Calculated properties

When tetragonal IrMo4Ti5 (P4/mmm, tetragonal) is calculated with vdW-DF-C09, the DOS within ~0.2 eV of EF is 1.286 states/eV per atom.
When tetragonal ordered Ge0.9Si0.1 (I-4, tetragonal) is calculated with GFN1-xTB (tight binding), the elastic modulus C33 is 104.2 GPa, the elastic modulus C44 is 40.18 GPa, the ν_VRH is 0.286, the calculated Vickers hardness (empirical relation) is 5.154 GPa, the polycrystalline P-wave velocity is 4.923 km s⁻¹ and the vt (polycrystal) is 2.696 km s⁻¹.
We ran DFT (PBEsol) on Ba2Cu4Sn3Bi (P-4m2) and found that its ΔEf is -0.35 eV atom⁻¹.
When trigonal ordered Ta0.25Nb0.75S1.25Te0.75 (P3m1, trigonal) is calculated with SCAN+rVV10, the DOS within ~0.4 eV of EF is 0.687 states/eV per atom.
We ran DFT (PBEsol) on tetragonal MnPd6V (P4/mmm, tetragonal) (at 10 GPa) and found that its magnetic moment per atom is 0.58 Bohr magnetons per atom.
We ran TASK on orthorhombic Al4Co5Ti3 (Pmm2, orthorhombic) (+1.5% biaxial strain in the (010) plane) (remark: doubtful) and found that its DOS within ~0.4 eV of EF is 0.507 states/eV per atom, its spin polarization P close to the Fermi level is -8.53 % and its largest local magnetic moment (spin contribution) is 1.274 Bohr magnetons.
When trigonal Ge8Si3Sn (P3m1, trigonal) is calculated with mBEEF (remark: doubtful: it includes the strain energy of another functional's geometry), the ΔEf is 0.07 eV atom⁻¹.
We ran MACE-MPA-0 (machine-learned potential) on cubic FeMnVZn (F-43m, cubic) and found that its ΔEf is -0.06 eV atom⁻¹.
We ran PET-OMat-S (machine-learned potential) on PdPt3GeSi3 (R3m) and found that its ΔEf is -0.44 eV atom⁻¹.
We ran PET-OMat-S (machine-learned potential) on TaNbCr4Mo2 (P-4m2) and found that its cell volume per atom is 14.3 Å3/atom.
When Li2CdGeS4 (I-42m) is calculated with HSE06 hybrid DFT (remark: doubtful), the directionally averaged hole effective mass (harmonic mean) is 0.703 mₑ.
When monoclinic ordered PbSn3Se3.5S0.5 (Cm, monoclinic) is calculated with r²SCANh, the calculated lowest direct bandgap is 1.309 eV.
We ran mBEEF on cubic FeRhZr2 (Fm-3m, cubic) (remark: doubtful: it includes the strain energy of another functional's geometry) and found that its ΔEf is -0.57 eV atom⁻¹.
We ran PBEsol+DMFT on orthorhombic IrO8Ti2W (Cmm2, orthorhombic) (at 20 GPa) and found that its largest paramagnetic-state d-shell local moment at long times is 0.057 Bohr magnetons, its highest instantaneous on-site magnetic moment of the d electrons is 1.200 Bohr magnetons and its QP mass enhancement is 1.020.
We ran HSE06 hybrid DFT on Co2Pt3Ni2 (I4mm) (+2.4% uniaxial strain along [110]) and found that its magnetic moment per atom is 1.01 Bohr magnetons per atom.
We ran PET-OMat-S (machine-learned potential) on tetragonal B2Fe3 (P4/mbm, tetragonal) and found that its ΔEf is -0.30 eV atom⁻¹.
When NdCuSn3 (I4mm) is calculated with rMS-RPBEl (remark: not the ground state), the calculated VBM–CBM gap is 0.00 eV.
We ran r²SCAN+D3(BJ) on rhombohedral S6SnTaTi (R3, rhombohedral) (-0.8% biaxial strain in the (0001) plane) and found that its cell volume per atom is 20.9 Å3/atom.
We ran PBEsol+SOC on monoclinic O4OsRb4 (C2/m, monoclinic) and found that its largest local magnetic moment (spin contribution) is 1.181 Bohr magnetons and its largest orbital moment magnitude on any atom is 0.113 Bohr magnetons.
When rhombohedral F3K2LiMoO3 (R3, rhombohedral) is calculated with HSE12, the calculated VBM–CBM gap is 6.09 eV.
We ran DFT-LDA on Rb2GeH5F (I4mm) (on the lattice of Rb2SiH5F) and found that its calculated lowest direct bandgap is 2.142 eV.
We ran DFT-LDA on orthorhombic CdK2Sn (Cmcm, orthorhombic) and found that its lowest optical phonon frequency at Γ (imaginary shown as negative) is 50.06 cm-1.
We ran MGGAC on BaAuZn2Ga (I4mm) and found that its DOS within ~0.2 eV of EF is 0.490 states/eV per atom.
We ran DFT (PBEsol) on monoclinic LuSSeTe2Y3 (Pm, monoclinic) and found that its avg. NN distance at the Y site (6 neighbors) is 2.924 Å.